Simulation summary

Q: What does r²SCAN give for Ga5As2Sb3 (I-4m2, No. 119)?
A: The lattice parameter a is 4.215 Å, the length of lattice vector c is 29.63 Å, the calculated density is 5.450 g cm⁻³ and the average nearest-neighbor distance is 2.565 Å.

Q: What does r²SCAN give for LaKSSe (R3m, No. 160)?
A: The lattice parameter a is 4.363 Å, the length of lattice vector c is 22.40 Å, the calculated density is 3.900 g cm⁻³, the average nearest-neighbor distance is 3.044 Å and the average distance from Se to its 6 nearest neighbors is 3.175 Å.

Task: estimate the r²SCAN result for ZnRbCsTe (F-43m, No. 216).
Answer: lattice parameter a 8.810 Å, calculated density 3.996 g cm⁻³ and average nearest-neighbor distance 3.815 Å

Q: What does HSE06+D3 give for SiBr2Cl (C2/m, No. 12) (at 2 GPa)?
A: The lattice parameter a is 6.138 Å, the unit cell dimension b is 11.02 Å, the length of lattice vector c is 7.025 Å, the calculated density is 3.228 g cm⁻³, the average nearest-neighbor distance is 2.105 Å and the distance from chlorine to the closest atom in its first coordination shell is 2.025 Å.

Task: estimate the r²SCAN result for AgK2SbO4 (I-4, No. 82) (+1% biaxial strain in the (001) plane).
Answer: lattice parameter a 6.406 Å, length of lattice vector c 7.150 Å, calculated density 4.208 g cm⁻³, average nearest-neighbor distance 2.171 Å, distance from antimony to the closest atom in its first coordination shell 1.892 Å and d_max from Sb to its first coordination shell 1.892 Å

Q: What does r²SCAN give for Ga2Fe2Si (C2/m, No. 12) (remark: doubtful: the cells may be in different spin or electronic states, so their differences needn't come from the stated change)?
A: The lattice parameter a is 6.742 Å, the unit cell dimension b is 3.895 Å, the length of lattice vector c is 4.919 Å, the calculated density is 7.179 g cm⁻³, the average nearest-neighbor distance is 2.377 Å and the average distance from Si to its 6 nearest neighbors is 2.332 Å.

Q: What does r²SCAN give for Cu3IrHg2 (R-3m, No. 166)?
A: The lattice parameter a is 4.873 Å, the length of lattice vector c is 13.35 Å, the calculated density is 14.23 g cm⁻³, the average nearest-neighbor distance is 2.619 Å and the average distance from Hg to its 16 nearest neighbors is 3.007 Å.

Q: What does r²SCAN+rVV10 give for HfZrS3Te (P3m1, No. 156)?
A: The lattice parameter a is 3.724 Å, the length of lattice vector c is 12.44 Å, the calculated density is 5.482 g cm⁻³ and the average nearest-neighbor distance is 2.610 Å.

Task: estimate the r²SCAN result for CoIrMnGe (F-43m, No. 216).
Answer: lattice parameter a 5.924 Å, calculated density 12.10 g cm⁻³, average nearest-neighbor distance 2.565 Å, distance from cobalt to the closest atom in its first coordination shell 2.565 Å and d_max from Co to its first coordination shell 2.565 Å

Task: estimate the r²SCAN+D3(BJ) result for AlTe (R3m, No. 160) (at 1.5 GPa).
Answer: lattice parameter a 4.035 Å, length of lattice vector c 25.19 Å, calculated density 4.336 g cm⁻³, average nearest-neighbor distance 2.594 Å, distance from aluminum to the closest atom in its first coordination shell 2.535 Å and d_max from Al to its first coordination shell 2.653 Å

Q: What does HSE06 give for SnTi2Ca2SiO10 (C2, No. 5) (+0.75% biaxial strain in the (010) plane)?
A: The lattice parameter a is 6.837 Å, the unit cell dimension b is 8.849 Å, the length of lattice vector c is 7.299 Å, the calculated density is 3.996 g cm⁻³, the average nearest-neighbor distance is 1.871 Å and the distance from tin to the closest atom in its first coordination shell is 1.914 Å.

Q: What does r²SCAN give for Sc2CH2 (P-3m1, No. 164) (+0.5% biaxial strain in the (0001) plane)?
A: The lattice parameter a is 3.381 Å, the length of lattice vector c is 5.484 Å, the calculated density is 3.180 g cm⁻³, the average nearest-neighbor distance is 2.157 Å, the distance from scandium to the closest atom in its first coordination shell is 2.119 Å and the d_max from Sc to its first coordination shell is 2.309 Å.